Calculated properties

- TaNbCo<sub>3</sub>Cu (R3m): r2SCAN+rVV10 (remark: doubtful: a missing or small moment may come from starting with too little spin, or none) electronic density of states near the Fermi level (within about 0.2 eV) 1.047 states/eV per atom
- ScPt2Ga (P4/mmm): DFT-PBEsol electronic density of states near the Fermi level (within about 0.2 eV) 0.358 states/eV per atom, arithmetic mean of the Voigt and Reuss shear moduli 50.97 GPa, Hill-averaged Young's modulus 139.1 GPa, stiffness matrix element C11 211.2 GPa, stiffness matrix element C12 168.0 GPa, stiffness matrix element C13 112.0 GPa
- HfW<sub>3</sub>N<sub>4</sub> (C2/m): DFT (r2SCAN) electronic density of states near the Fermi level (within about 0.2 eV) 0.368 states/eV per atom
- 2H-NbSe2 (P63/mmc), +2% uniaxial strain along [11-20], other dimensions held: rVV10 electronic density of states near the Fermi level (within about 0.2 eV) 1.034 states/eV per atom, strain-induced change in total energy 3.565 meV/atom, longitudinal stress in uniaxial tension (+) or compression (−) 2.436 GPa
- Zr<sub>6</sub>PdBi<sub>2</sub> (P-62m): r2SCAN-L electronic density of states near the Fermi level (within about 0.2 eV) 0.698 states/eV per atom
- Sc<sub>3</sub>Ni<sub>2</sub>Hg (P4/mmm): DFT (r2SCAN) electronic density of states near the Fermi level (within about 0.2 eV) 0.640 states/eV per atom
- Nb<sub>4</sub>InGaC<sub>2</sub> (P-6m2), biaxially strained by -1.6% in the (0001) plane: TM electronic density of states near the Fermi level (within about 0.2 eV) 0.431 states/eV per atom
- Fe3AlGe2 (P6/mmm): DFT (r2SCAN) electronic density of states near the Fermi level (within about 0.2 eV) 0.410 states/eV per atom, spin polarization near E<sub>F</sub> -11.36 %, largest single-site spin moment (m<sub>max</sub>) 2.189 μ_B